First-principles data

| Compound | Symmetry | Method | Result |
|---|---|---|---|
| TiCu4ZnIn2 | P4/mmm | r²SCAN | compression modulus 119 GPa |
| orthorhombic MgEuNa2Sb2 | No. 26 | r2SCAN+rVV10 | Mg quadrupolar coupling magnitude 4.30 MHz; highest Mg NQR frequency 1.16 MHz |
| trigonal Au2NiSb6 | No. 162 | r2SCAN+rVV10 | 5p-projected electron count per Sb site in the occupied bands 3.3; EF-referenced center of mass of the occupied Sb 5p partial DOS -3.48 eV |
| InAl3As4 | P-43m | HSE06 | calculated direct band gap 2.18 eV; calculated band gap with SOC 2.04 eV; calculated Eg^dir (with SOC) 2.06 eV |